[binary-encounter-Bethe (BEB) theory on Hartree-Fock orbitals with an ωB97M-V threshold] gaseous MoCl2Br2, name: dibromodichloromolybdenum (remark: not checked against measurements; Hartree-Fock's electronic state may differ from DFT's): total electron-impact ionization cross section Q_ion(10 eV) = 0.179 Å², total electron-impact ionization cross section Q_ion(12 eV) = 0.539 Å², total electron-impact ionization cross section Q_ion(15 eV) = 2.42 Å², total electron-impact ionization cross section Q_ion(20 eV) = 6.90 Å², total electron-impact ionization cross section Q_ion(30 eV) = 12.5 Å², total electron-impact ionization cross section Q_ion(50 eV) = 16.7 Å²
[binary-encounter-Bethe (BEB) theory on Hartree-Fock orbitals with an ωB97M-V threshold] gaseous PtBr3, name: platinum tribromide (remark: not checked against measurements; Hartree-Fock's electronic state may differ from DFT's): total electron-impact ionization cross section Q_ion(10 eV) = 0.0214 Å², total electron-impact ionization cross section Q_ion(12 eV) = 0.542 Å², total electron-impact ionization cross section Q_ion(15 eV) = 2.85 Å², total electron-impact ionization cross section Q_ion(20 eV) = 6.83 Å², total electron-impact ionization cross section Q_ion(30 eV) = 11.8 Å², total electron-impact ionization cross section Q_ion(50 eV) = 15.6 Å²
[binary-encounter-Bethe (BEB) theory on Hartree-Fock orbitals with an ωB97M-V threshold] gaseous SiHFI2, name: fluorodiiodosilane (remark: not checked against measurements): total electron-impact ionization cross section Q_ion(10 eV) = 0.0401 Å², total electron-impact ionization cross section Q_ion(12 eV) = 0.990 Å², total electron-impact ionization cross section Q_ion(15 eV) = 3.31 Å², total electron-impact ionization cross section Q_ion(20 eV) = 6.61 Å², total electron-impact ionization cross section Q_ion(30 eV) = 10.7 Å², total electron-impact ionization cross section Q_ion(50 eV) = 13.3 Å²
[binary-encounter-Bethe (BEB) theory on Hartree-Fock orbitals with an ωB97M-V threshold] gaseous MgCl(OtBu), name: (tert-butoxo)chloromagnesium (remark: not checked against measurements): total electron-impact ionization cross section Q_ion(10 eV) = 0.0996 Å², total electron-impact ionization cross section Q_ion(12 eV) = 0.554 Å², total electron-impact ionization cross section Q_ion(15 eV) = 2.32 Å², total electron-impact ionization cross section Q_ion(20 eV) = 6.44 Å², total electron-impact ionization cross section Q_ion(30 eV) = 12.2 Å², total electron-impact ionization cross section Q_ion(50 eV) = 17.0 Å²
[binary-encounter-Bethe (BEB) theory on Hartree-Fock orbitals with an ωB97M-V threshold] gaseous CH2I, name: iodomethyl radical (remark: not checked against measurements): total electron-impact ionization cross section Q_ion(10 eV) = 0.205 Å², total electron-impact ionization cross section Q_ion(12 eV) = 0.973 Å², total electron-impact ionization cross section Q_ion(15 eV) = 2.25 Å², total electron-impact ionization cross section Q_ion(20 eV) = 4.15 Å², total electron-impact ionization cross section Q_ion(30 eV) = 6.43 Å², total electron-impact ionization cross section Q_ion(50 eV) = 7.88 Å²
[binary-encounter-Bethe (BEB) theory on Hartree-Fock orbitals with an ωB97M-V threshold] gaseous Te(tBu), name: (tert-butyl)tellurium (remark: not checked against measurements): total electron-impact ionization cross section Q_ion(10 eV) = 0.711 Å², total electron-impact ionization cross section Q_ion(12 eV) = 1.84 Å², total electron-impact ionization cross section Q_ion(15 eV) = 3.59 Å², total electron-impact ionization cross section Q_ion(20 eV) = 7.10 Å², total electron-impact ionization cross section Q_ion(30 eV) = 11.9 Å², total electron-impact ionization cross section Q_ion(50 eV) = 15.4 Å²
[binary-encounter-Bethe (BEB) theory on Hartree-Fock orbitals with an ωB97M-V threshold] gaseous TiH2F, name: fluorodihydridotitanium (remark: not checked against measurements; Hartree-Fock's electronic state may differ from DFT's; an electronic state is unsure): total electron-impact ionization cross section Q_ion(10 eV) = 0.0648 Å², total electron-impact ionization cross section Q_ion(12 eV) = 0.279 Å², total electron-impact ionization cross section Q_ion(15 eV) = 0.968 Å², total electron-impact ionization cross section Q_ion(20 eV) = 2.10 Å², total electron-impact ionization cross section Q_ion(30 eV) = 3.72 Å², total electron-impact ionization cross section Q_ion(50 eV) = 4.93 Å²
[binary-encounter-Bethe (BEB) theory on Hartree-Fock orbitals with an ωB97M-V threshold] gaseous AlMe2(iPr), name: isopropyldimethylaluminium (remark: not checked against measurements): total electron-impact ionization cross section Q_ion(10 eV) = 0.215 Å², total electron-impact ionization cross section Q_ion(12 eV) = 0.757 Å², total electron-impact ionization cross section Q_ion(15 eV) = 2.29 Å², total electron-impact ionization cross section Q_ion(20 eV) = 6.49 Å², total electron-impact ionization cross section Q_ion(30 eV) = 12.3 Å², total electron-impact ionization cross section Q_ion(50 eV) = 16.8 Å²